[ωB97M-V/C-PCM//B3LYP-D4] the aqueous cleavage of the In-P bond of In(OH)2(H2O)-PH2 (a cluster model of InP) by HBr, 3 further explicit waters, etchant at 1 mol/L, its parts already together, a path on which the metal first binds the new group (remark: this method missed its lab check; a lower path may exist; the metal has fewer neighbors than in many solids, so may react far more easily than its film; the metal may hold too few waters; ωB97M-V's barriers on metals are below measured ones): Gibbs energy barrier at 25 °C (largest rise from the reactants or any minimum reached first) = 134.9 kJ/mol, log10 of the Eyring rate per bond in s⁻¹ (25 °C, 1 mol/L of preassociated etchant) = -10.8
[ωB97M-V/C-PCM//B3LYP-D4] H₂O₂-mediated oxidation of the Si–Si bond of SiH₂(OH)-Si(GeH₃)₃ (a molecular model of SiGe) in water, 3 further explicit waters, etchant at 1 mol/L, a second alternative to the lowest path found, multistep oxidation (remark: this method missed its lab check): Gibbs energy barrier at 25 °C (largest rise from the reactants or any minimum reached first) = 105.4 kJ/mol
[LC-ωPBE-D3(BJ)/SMD//B3LYP-D4] aqueous-phase B–F hydrolysis of [B(OH)₃–F]⁻ with H₃O⁺ acting as the acid, dissociative mechanism, 3 additional explicit waters, etchant concentration 1 mol/L (remark: this method missed its lab check): Gibbs energy barrier at 25 °C (largest rise from the reactants or any minimum reached first) = 43.7 kJ/mol, log10 of the Eyring rate per bond in s⁻¹ (25 °C, 1 mol/L of etchant) = 5.1
[ωB97M-V/SMD//B3LYP-D4] aqueous Si-N bond scission in Si(NH₂)₂(OH)-NHSiH₃ (a cluster representing silicon nitride) by HF in the presence of H₃O⁺, reactants plus 3 explicit H2O, preformed etchant complex conc. 1 M, associative mechanism, alt. to lowest path found (remark: this method missed its lab check; ωB97M-V's Si-N barriers are far below those from measured etch rates): Gibbs energy barrier at 25 °C (largest rise from the reactants or any minimum reached first) = 37.7 kJ/mol
[DLPNO-CCSD(T)/CBS//B3LYP-D4 plus ωB97M-V/SMD solvation] aqueous Si-N bond scission in Si(NH₂)₂F-NHSiH₃ (a cluster representing silicon nitride) by HF in the presence of H₃O⁺, explicit solvation by 3 extra waters, 1 molar etchant in preassociated form, associative channel (remark: this method missed its lab check; probably overstates the barrier, as another protonated group would leave first; ωB97M-V's Si-N barriers are far below those from measured etch rates): Gibbs energy barrier at 25 °C (largest rise from the reactants or any minimum reached first) = 30.2 kJ/mol, log10 of the Eyring rate per bond in s⁻¹ (25 °C, 1 mol/L of preassociated etchant) = 7.5
[LC-ωPBE-D3(BJ)/SMD//B3LYP-D4] Si–N bond rupture upon HCl attack on the silicon nitride model compound Si(NH₂)₂(OH)-NHSiH₃ in aqueous media, reactants plus 3 explicit H2O, preformed etchant complex conc. 1 M, associative mechanism, alt. to lowest path found (remark: this method missed its lab check; ωB97M-V's Si-N barriers are far below those from measured etch rates): Gibbs energy barrier at 25 °C (largest rise from the reactants or any minimum reached first) = 101.4 kJ/mol
[PBE0-D3(BJ)/SMD//B3LYP-D4] aqueous cleavage of the Si-O bond of Si(CH3)3-OSiH3 (a cluster model of a low-k organosilicate) by water (helped by H2PO4⁻), reactants plus 3 explicit H2O, etchant conc. 1 M, direct non-adduct route (remark: this method missed its lab check): Gibbs energy barrier at 25 °C (largest rise from the reactants or any minimum reached first) = 131.1 kJ/mol, log10 of the Eyring rate per bond in s⁻¹ (25 °C, 1 mol/L of etchant) = -10.2
[ωB97M-V/SMD//B3LYP-D4] aqueous-phase F⁻ attack that cleaves the Si–N bond of the SiN_x model cluster Si(NHSiH₃)₂F-NHSiH₃, with 3 extra explicit water molecules and 1 M etchant, via an associative route other than the lowest route identified (remark: this method missed its lab check; ωB97M-V's Si-N barriers are far below those from measured etch rates): Gibbs energy barrier at 25 °C (largest rise from the reactants or any minimum reached first) = 80.4 kJ/mol
[ωB97M-V/C-PCM//B3LYP-D4] oxidative attack of aqueous HO₂⁻ on the Si–Sn bond of the SiH₃–SnH₃ cluster model of SiGeSn, microsolvated by 3 additional H2O, c(etchant) = 1 mol/L, oxidation in multiple steps (remark: this method missed its lab check): Gibbs energy barrier at 25 °C (largest rise from the reactants or any minimum reached first) = 30.3 kJ/mol, log10 of the Eyring rate per bond in s⁻¹ (25 °C, 1 mol/L of etchant) = 7.5
[r2SCAN-D4/SMD//B3LYP-D4] the aqueous cleavage of the Si-N bond of Si(NHSiH3)2(NH2)-NH2 (a cluster model of silicon nitride) by H3PO4, 3 further explicit waters, etchant at 1 mol/L, an alternative to the lowest path found, associative path (remark: this method missed its lab check; rough, as a constrained structure stands in for a saddle; ωB97M-V's Si-N barriers are far below those from measured etch rates): Gibbs energy barrier at 25 °C (largest rise from the reactants or any minimum reached first) = 28.2 kJ/mol
[PBE0-D3(BJ)/SMD//B3LYP-D4] Si-N cleavage reaction in silicon nitride wet etching by aqueous HF₂⁻ (model cluster Si(NH₂)₃-N(SiH₃)₂), with 3 extra explicit water molecules and 1 M etchant, via an associative route other than the lowest route identified (remark: this method missed its lab check; ωB97M-V's Si-N barriers are far below those from measured etch rates): Gibbs energy barrier at 25 °C (largest rise from the reactants or any minimum reached first) = 82.1 kJ/mol
[ωB97M-V/C-PCM//B3LYP-D4] aqueous-phase reaction in which H₂O₂ oxidizes the Ge-H bond of a GeH(SiH₃)(OH)-H cluster used to model SiGe, microsolvated by 3 additional waters, 1 mol/L etchant, concerted oxidation (remark: this method missed its lab check; B3LYP-D4 and ωB97M-V disagree, so the saddle may be misplaced; probably too high, as this functional overestimates saddles with a long O-O bond; ωB97M-V's barriers for Ge and SiGe are far above those from measured etch rates): Gibbs energy barrier at 25 °C (largest rise from the reactants or any minimum reached first) = 162.4 kJ/mol, log10 of the Eyring rate per bond in s⁻¹ (25 °C, 1 mol/L of etchant) = -15.7
[r2SCAN-D4/SMD//B3LYP-D4] Si–C bond cleavage by aqueous HF₂⁻ in the low-k organosilicate cluster model Si(OSiH₃)(OH)₂-CH₃, with 3 extra explicit water molecules and 1 M etchant, via an associative route other than the lowest route identified (remark: this method missed its lab check): Gibbs energy barrier at 25 °C (largest rise from the reactants or any minimum reached first) = 143.6 kJ/mol
[PBE0-D3(BJ)/SMD//B3LYP-D4] Si–N bond rupture upon HF attack on the silicon nitride model compound Si(NH₂)(OH)₂-N(SiH₃)₂ in aqueous media, with 3 extra explicit water molecules and 1 M etchant, via an associative route (remark: this method missed its lab check; probably overstates the barrier, as another protonated group would leave first; a lower path may exist; ωB97M-V's Si-N barriers are far below those from measured etch rates): Gibbs energy barrier at 25 °C (largest rise from the reactants or any minimum reached first) = 68.4 kJ/mol, log10 of the Eyring rate per bond in s⁻¹ (25 °C, 1 mol/L of etchant) = 0.8
[r2SCAN-D4/SMD//B3LYP-D4] the aqueous cleavage of the Al-N bond of Al(OH)2(H2O)-NHAl(OH)2(H2O) (a cluster model of AlN) by NH2OH (by its O), 3 further explicit waters, etchant at 1 mol/L, a path on which the metal first binds the new group (remark: this method missed its lab check; the metal has fewer neighbors than in many solids, so may react far more easily than its film; the metal may hold too few waters; ωB97M-V's barriers on metals are below measured ones; forms with a further bridge, which can be much lower, were left out): Gibbs energy barrier at 25 °C (largest rise from the reactants or any minimum reached first) = 56.6 kJ/mol, log10 of the Eyring rate per bond in s⁻¹ (25 °C, 1 mol/L of etchant) = 2.9
[LC-ωPBE-D3(BJ)/SMD//B3LYP-D4] the aqueous cleavage of the Si-Cl bond of SiH2(SiH3)-Cl (a cluster model of silicon after a halogen's etch) by OH⁻, 3 further explicit waters, etchant at 1 mol/L, direct path with no adduct (remark: this method missed its lab check; rough, as its top isn't a saddle): Gibbs energy barrier at 25 °C (largest rise from the reactants or any minimum reached first) = 30.4 kJ/mol, log10 of the Eyring rate per bond in s⁻¹ (25 °C, 1 mol/L of etchant) = 7.5